DFT-HSE06 predicts that tetragonal NaLiCu2Te2 in P-4m2 has an average volume per atom of 21 A^3/atom.
r2SCAN+rVV10 predicts that triclinic GaSnO(BO3) in P1 has an average volume per atom of 14 A^3/atom.